TASK run on monoclinic LiAlSiGeO6 (P2, monoclinic), under biaxial strain of +1% in the (010) plane, other dimensions fixed finished: hole mass (harmonic mean over directions) = 2.597 m_e
WC run on monoclinic cadmium mercury zinc sulfide (CdHgZn2S4) (Pm, monoclinic) finished: calculated band gap = 0.86 eV